Q: What does r2SCAN+rVV10 give for ordered MnSe0.5S0.5 [R-3m]?
A: The largest atomic moment is 4.29 μB, the magnetisation is 0.00 T and the lead of parallel spins over the best other order is -116 meV per magnetic atom.